Q: What does r2SCAN give for Lu3Y4Pd4 (space group I4/mmm)?
A: The E_form is -0.65 eV/atom.

Task: estimate the r2SCAN+rVV10 result for K2Si4O9 (space group P-421m).
Answer: E_form -2.83 eV/atom
As measured, K2Si4O9 (phase not stated) has a formation enthalpy of -4315.8 kJ/mol (298 K).

Task: estimate the r2SCAN result for K2NiF4-type Ca₂SiO₄.
Answer: E_form -3.17 eV/atom
In experiments on Ca2SiO4 (orthorhombic), the formation enthalpy is -2318 kJ/mol.

Q: What does r2SCAN+rVV10 give for ZnLi₂SiTe₄ (space group I4̄)?
A: The E_form is -0.61 eV/atom.